Computed values

Within r2SCAN+U, Mn(PO4)F (P-1) is found to have a F_vib(50 K) of 90 meV per atom, a F_vib(100 K) of 90 meV per atom, a F_vib(200 K) of 84 meV per atom, a F_vib(298 K) of 72 meV per atom, a F_vib(600 K) of 4 meV per atom and a F_vib(1000 K) of -137 meV per atom.

Ag3CrF7 (Cm) was studied in r2SCAN+U, where its F_vib(50 K) equals 41 meV per atom, its F_vib(100 K) equals 37 meV per atom, its F_vib(200 K) equals 19 meV per atom, its F_vib(298 K) equals -9 meV per atom, its F_vib(600 K) equals -135 meV per atom and its F_vib(1000 K) equals -359 meV per atom.

Hf3Ge2 (P4/mbm) was studied in DFT-r2SCAN, where its F_vib(50 K) equals 27 meV per atom, its F_vib(100 K) equals 23 meV per atom, its F_vib(200 K) equals 3 meV per atom, its F_vib(298 K) equals -28 meV per atom, its F_vib(600 K) equals -169 meV per atom and its F_vib(1000 K) equals -414 meV per atom.

BaSrRhO3 (C2/m) was studied in DFT-r2SCAN, where its F_vib(50 K) equals 46 meV per atom, its F_vib(100 K) equals 43 meV per atom, its F_vib(200 K) equals 29 meV per atom, its F_vib(298 K) equals 5 meV per atom, its F_vib(600 K) equals -107 meV per atom and its F_vib(1000 K) equals -314 meV per atom.

Within DFT-r2SCAN, NaBeSb (P63/mmc) is found to have a F_vib(50 K) of 40 meV per atom, a F_vib(100 K) of 36 meV per atom, a F_vib(200 K) of 17 meV per atom, a F_vib(298 K) of -11 meV per atom, a F_vib(600 K) of -139 meV per atom and a F_vib(1000 K) of -367 meV per atom.

Within DFT-r2SCAN, TaMnP (Pnma) is found to have a F_vib(50 K) of 44 meV per atom, a F_vib(100 K) of 42 meV per atom, a F_vib(200 K) of 29 meV per atom, a F_vib(298 K) of 7 meV per atom, a F_vib(600 K) of -103 meV per atom and a F_vib(1000 K) of -306 meV per atom.

Within r2SCAN+rVV10, GaAl2Te3 (C2/m) is found to have a F_vib(50 K) of 30 meV per atom, a F_vib(100 K) of 25 meV per atom, a F_vib(200 K) of 2 meV per atom, a F_vib(298 K) of -32 meV per atom, a F_vib(600 K) of -177 meV per atom and a F_vib(1000 K) of -428 meV per atom.

Within r2SCAN+rVV10, K6SnBr8 (R-3) is found to have a F_vib(50 K) of 15 meV per atom, a F_vib(100 K) of 6 meV per atom, a F_vib(200 K) of -26 meV per atom, a F_vib(298 K) of -70 meV per atom, a F_vib(600 K) of -251 meV per atom and a F_vib(1000 K) of -551 meV per atom.